First-principles data

T-phase (P42/nmc) HfO2 (112) film with 8 layers of metal ions and vacuum on both sides, Miller indices referred to a 3.6 × 3.6 × 5.2 Å cell, 1 H2O adsorbed per 36 Å² surface cell on each side by r2SCAN+rVV10 (remark: not checked against measurements; it may have no barrier to the lower form; sensitive to the arrangement of H; only metastable) → ⟨dM–O⟩ for μ_3-O at the lower-E_vac surface 2.09 Å, mean Bader (AIM) charge per O atom bonded to 3 cations at the face whose vacuum level lies lower -1.30 e, average bond length of OH bonded to 1 cation on the surface with the lower vacuum level 1.95 Å, mean Bader charge on OH coordinated to 1 cation on the lower-vacuum-level side -0.63 e